Task: estimate the transition-state theory on optB88-vdW//r2SCAN+rVV10 (no better than guessing on published processes) result for the initial uptake of MoOF4 after the inhibitor acetic acid (100 Pa; a layer with a one-molecule gap in each cell wherever it stays) on bare W(110) versus amorphous Si3N4 with 4.3 NH2 and 4.3 NH per nm² (precursor at 10 Pa) (remark: r2SCAN+rVV10 missed its lab check on sticking probabilities; first steps on ideal surfaces, not a film's selectivity; one patch of a glass that a learned potential made; the limits are for a further step that takes 1 s or no time; the slab has a lower form; this approach missed its lab check on selectivity; uptake on Si3N4 may be too low; uptake on W(110) is rough).
Answer: lower limit of log10 of the uptake rate on W(110) over that on Si3N4 (250 °C) -0.4, lower limit of log10 of the uptake rate on W(110) over that on Si3N4 (400 °C) -3.4, upper limit of log10 of the uptake rate on W(110) over that on Si3N4 (250 °C) 3.1 and upper limit of log10 of the uptake rate on W(110) over that on Si3N4 (400 °C) 3.3